First-principles data

AlCoTi (001) surface (Cmcm, orthorhombic), 8.0 Å film by PBEsol -> density of states N(E) averaged over approximately EF ± 0.2 eV 0.856 states/eV per atom
WMo2Ru3 (P-6m2) by r²SCAN -> density of states N(E) averaged over approximately EF ± 0.2 eV 0.830 states/eV per atom
W2STe3 (Pm), sheet, 1 layer by r2SCAN+rVV10 -> density of states N(E) averaged over approximately EF ± 0.2 eV 0.193 states/eV per atom
CoCu8 (I4/mmm), (100) surface, 11.3 Å film by PBEsol -> density of states N(E) averaged over approximately EF ± 0.2 eV 0.765 states/eV per atom, near-EF spin polarization -53.94 %, max. atomic spin moment ms 1.274 μ_B